Calculated properties

Si2GeSn [P3m1], As_Ge (next to 1 Si and 3 Sn), substituted fraction x = 1/8
functional: DFT (LDA)
density of states within about 0.4 eV of the Fermi level: 0.146 states/eV per atom

BiSbSeTe2 [R3m], sheet, 3 ML
functional: PBE+D3(BJ)
cleavage energy: 0.45 J/m2

HfZrO4 [Pmmn], (010) surface, 7.2 Å film
functional: HSE06@PBE
calculated band gap: 5.44 eV

(101)-oriented AgO surface [P42/mmc], slab thickness = 11.1 Å
functional: r2SCAN+D3(BJ)
density of states within about 0.2 eV of the Fermi level: 0.458 states/eV per atom

Al4P3Sb [R3m], Fe_Al (site 4 of 4), substituted fraction x = 1/16
functional: DFT-PBEsol
lattice constant a: 3.946 Å
lattice constant c: 39.43 Å
mean distance from the doped site to its 4 nearest neighbours: 2.323 Å
change in volume per atom: -1.040 %

In2SeS [P-3m1]
functional: r2SCAN+D3(BJ)
remark: doubtful: it includes the strain energy of another functional's geometry
formation energy: -0.70 eV/atom

(110)-oriented zinc-blende ZnSe surface [F-43m], slab thickness = 4.0 Å
functional: DFT-PBE
ionization energy: 5.67 eV
measured: ionisation energy 6.82 eV ((110) face, photothreshold)

WMoSe4 [Pmma], sheet, 1-layer
functional: PET-OMAD-S+D3(BJ) (machine-learned potential)
formation energy: -0.47 eV/atom